{"compound": "Zr4Sc2C3", "space_group": "C2/m", "method": "LDA", "remark": "doubtful: it includes the strain energy of another functional's geometry", "energy of mixing from Sc2C and Zr2C in the R-3m structure [meV/atom]": -2.139}